Computed values

Within PET-OMAD-S (machine-learned potential), tetragonal Rh8Al (I4/mmm, #139) is found to have a lowest ω_opt(Γ) (< 0 if imaginary) of 137.9 cm⁻¹.

Within PBEsol, tetragonal AgCuSb (I4/mmm, #139) is found to have a lowest ω_opt(Γ) (< 0 if imaginary) of 62.40 cm⁻¹.

Within PBEsol, rhombohedral Ti2Cr2C3N (R-3m, #166) is found to have a lowest ω_opt(Γ) (< 0 if imaginary) of 120.8 cm⁻¹.

Within PET-OMAD-S (machine-learned potential), InGaNAs (Cm) is found to have a lowest ω_opt(Γ) (< 0 if imaginary) of 57.18 cm⁻¹.

Within PBEsol, tetragonal CaY2Cu (P4/mmm, #123) is found to have a lowest ω_opt(Γ) (< 0 if imaginary) of 82.38 cm⁻¹.

tetragonal SrRh2Al2 (P4/nmm, #129) was studied in PBEsol, where its lowest ω_opt(Γ) (< 0 if imaginary) equals 68.82 cm⁻¹.

Within SevenNet-0 (machine-learned potential), tetragonal ZrNbGa (I4/mmm, #139) is found to have a lowest ω_opt(Γ) (< 0 if imaginary) of 79.15 cm⁻¹.

Within PBEsol, tetragonal AlZrTaO6 (P42nm, #102) is found to have a lowest ω_opt(Γ) (< 0 if imaginary) of 45.16 cm⁻¹.

orthorhombic LaRuIn4 (Pmma, #51) was studied in PET-OMat-S (machine-learned potential), where its lowest ω_opt(Γ) (< 0 if imaginary) equals 50.56 cm⁻¹.

tetragonal NiCu4 (I4/mmm, #139) was studied in PET-OMat-S (machine-learned potential), where its lowest ω_opt(Γ) (< 0 if imaginary) equals 109.6 cm⁻¹.

Within PBEsol, orthorhombic TaPt (Pmma, #51) is found to have a lowest ω_opt(Γ) (< 0 if imaginary) of 49.85 cm⁻¹.

Within PBEsol, orthorhombic Zr2Ag4Zn3 (Fmmm, #69) is found to have a lowest ω_opt(Γ) (< 0 if imaginary) of 62.45 cm⁻¹.

ScHfAg4 (P4/mmm) was studied in PBEsol, where its lowest ω_opt(Γ) (< 0 if imaginary) equals 88.04 cm⁻¹.

ScZr4Ru5 (P4/mmm) was studied in PET-MAD-S 1.6 (machine-learned potential), where its lowest ω_opt(Γ) (< 0 if imaginary) equals 44.00 cm⁻¹.

hexagonal Ta2Ni3Zn (P63/mmc, #194) was studied in SevenNet-0 (machine-learned potential), where its lowest ω_opt(Γ) (< 0 if imaginary) equals -40.63 cm⁻¹.

tetragonal ordered YAs0.2Sb0.8 (I4/mmm, #139) was studied in SevenNet-0 (machine-learned potential), where its lowest ω_opt(Γ) (< 0 if imaginary) equals 30.34 cm⁻¹.